First-principles data

formula  symmetry  case  method  remark  result
hafnium zirconium nitride HfZr2N3  P-6m2  neutral V(Hf) center, simulation box of 48 atoms  HSE06  -  mean density of states in a window of roughly ±0.4 eV centred on EF 0.209 states/eV per atom
Ta4AuSiC2  P-6m2  -  HSE06  -  mean density of states in a window of roughly ±0.4 eV centred on EF 0.321 states/eV per atom
Ca2Ir2Al3  C2/m  -  r2SCAN  -  mean density of states in a window of roughly ±0.4 eV centred on EF 0.442 states/eV per atom
Cu3Sn intermetallic  P6_3/mmc  Ti(Sn) center, 1 in every 6 substituted  r2SCAN+SOC  -  mean density of states in a window of roughly ±0.4 eV centred on EF 0.338 states/eV per atom
Ta2Co intermetallic  I4/mcm  Ni(Ta) center, 1 in every 16 substituted  r2SCAN  -  mean density of states in a window of roughly ±0.4 eV centred on EF 0.842 states/eV per atom
strontium gold aluminum antimonide Sr2Au3Al4Sb  P-4m2  -  HISS  -  mean density of states in a window of roughly ±0.4 eV centred on EF 0.346 states/eV per atom
PdGa5 intermetallic  I4/mcm  neutral Ga(Pd) center, simulation box of 24 atoms  LDA  doubtful  mean density of states in a window of roughly ±0.4 eV centred on EF 0.288 states/eV per atom
Pd3In intermetallic  Pm-3m  Sb(In) center, 1 in every 8 substituted  HSE12  -  mean density of states in a window of roughly ±0.4 eV centred on EF 0.384 states/eV per atom
Ir3Co5 intermetallic  I4/mmm  Al(Co) center (next to 8 Co and 4 Ir), 1 in every 20 substituted  r2SCAN+rVV10  -  mean density of states in a window of roughly ±0.4 eV centred on EF 1.010 states/eV per atom; spin polarisation in the vicinity of the Fermi level -37.85 %; total spin moment ms of the cell 46.27 Bohr magnetons; maximum site-projected spin moment 2.131 Bohr magnetons
θ-Al2Cu  I4/mcm  Ta(Cu) center, doped with 25% tantalum  LAK  -  mean density of states in a window of roughly ±0.4 eV centred on EF 0.350 states/eV per atom
yttrium rhodium cobalt carbide Y2RhCoC  P4/mmm  neutral V(Co) center, simulation box of 30 atoms  MS1  -  mean density of states in a window of roughly ±0.4 eV centred on EF 0.612 states/eV per atom
Y6BiSe5  C2/m  -  r2SCAN  -  mean density of states in a window of roughly ±0.4 eV centred on EF 0.436 states/eV per atom
Y2CuZnAs2O2  P-4m2  Al(Zn) center, 1 in every 4 substituted  r2SCAN  -  mean density of states in a window of roughly ±0.4 eV centred on EF 0.179 states/eV per atom
La8As3PSe4  R-3m  Br(Se) center (site 1 of 2), 1 in every 8 substituted  HSE06  -  mean density of states in a window of roughly ±0.4 eV centred on EF 0.358 states/eV per atom
yttrium scandium oxide YSc4O  Cmcm  -  BEEF-vdW  -  mean density of states in a window of roughly ±0.4 eV centred on EF 1.167 states/eV per atom
Y6PdCu5 intermetallic  Cmmm  -  HISS  -  mean density of states in a window of roughly ±0.4 eV centred on EF 0.524 states/eV per atom
lanthanum iridium rhodium germanide La2Ir4RhGe3  C222  -  HSE06  -  mean density of states in a window of roughly ±0.4 eV centred on EF 0.406 states/eV per atom
MoNi5  F-43m  V substituting for Mo, 25% V  r2SCAN  -  mean density of states in a window of roughly ±0.4 eV centred on EF 0.944 states/eV per atom
Sc3RuCoGa4  P3  Al substituting for Ga (4-fold site), 1 in 12  HSE06  -  mean density of states in a window of roughly ±0.4 eV centred on EF 0.392 states/eV per atom
Ag9Cu9Al17In intermetallic  R3m  -  r2SCAN  -  mean density of states in a window of roughly ±0.4 eV centred on EF 0.280 states/eV per atom
Ta6PtSn  Pm-3  neutral Pt vacancy, 32-atom cell  vdW-DF-cx  -  mean density of states in a window of roughly ±0.4 eV centred on EF 1.087 states/eV per atom
LaAl intermetallic  Cmcm  Sn(Al) center (10-fold site), 1 in every 16 substituted  vdW-DF3-opt1  -  mean density of states in a window of roughly ±0.4 eV centred on EF 0.754 states/eV per atom
HfTaS2Se2  C2/m  P(S) center, 1 in every 12 substituted  LDA  -  mean density of states in a window of roughly ±0.4 eV centred on EF 0.363 states/eV per atom
Zr3Pd3Zn2Al intermetallic  Amm2  -  r2SCAN  -  mean density of states in a window of roughly ±0.4 eV centred on EF 0.612 states/eV per atom
Ni3N  P6322  S substituting for N, 25% S  r2SCAN+rVV10  -  mean density of states in a window of roughly ±0.4 eV centred on EF 0.573 states/eV per atom
Fe6CSi2  P-62m  -  r2SCAN  -  mean density of states in a window of roughly ±0.4 eV centred on EF 0.433 states/eV per atom; spin polarisation in the vicinity of the Fermi level -58.47 %; maximum site-projected spin moment 2.428 Bohr magnetons
Zr3Nb3Pt2 intermetallic  R32  -  LDA  -  mean density of states in a window of roughly ±0.4 eV centred on EF 0.821 states/eV per atom
beta-Cr2N  -  As(N) center (site 1 of 2), doped with 16.7% arsenic  PBEsol  -  mean density of states in a window of roughly ±0.4 eV centred on EF 0.973 states/eV per atom
Mn2FeCoN4  I-4  Mg substituting for Mn (site 1 of 2), 1 in 8  HSE06  -  mean density of states in a window of roughly ±0.4 eV centred on EF 0.312 states/eV per atom
Mg8YZn4 intermetallic  I4/mmm  Cu(Mg) center (14-fold site), 1 in every 32 substituted  r2SCAN  -  mean density of states in a window of roughly ±0.4 eV centred on EF 0.322 states/eV per atom
strontium bismuth arsenide Sr5BiAs2  I4/mcm  neutral V(As) center, simulation box of 32 atoms  PBEsol  -  mean density of states in a window of roughly ±0.4 eV centred on EF 0.386 states/eV per atom
TiSiNbGe3  C2  -  PBEsol  -  mean density of states in a window of roughly ±0.4 eV centred on EF 0.342 states/eV per atom